Computed values

Formula	Theory	Remark	Result
Zn GB diffusion in fcc Cu (along the Σ3(111)[1-10] STGB)	RPBE	the same calculation in r2SCAN missed its lab check	migration energy of the Zn–vacancy pair on Cu sites along [1-10] 0.66 eV; migration energy of the Zn–vacancy pair on Cu sites along [11-2] 0.66 eV
cyclo[C(CH2)CHCCHCH]* → cyclo[C(CH2)CCCHCH]* + H* on the Al-terminated D0_23-ZrAl3(110) surface	harmonic transition-state theory on r2SCAN+rVV10//rev-vdW-DF2	the same calculation in rev-vdW-DF2 missed its lab check on barriers	base-10 logarithm of the forward reaction rate constant in s⁻¹ at 200 °C 4.9; base-10 logarithm of the forward reaction rate constant in s⁻¹ at 300 °C 6.3; base-10 logarithm of the forward reaction rate constant in s⁻¹ at 400 °C 7.4; log10(k_rev/s⁻¹) at 300 °C, per site at unit coverages 4.4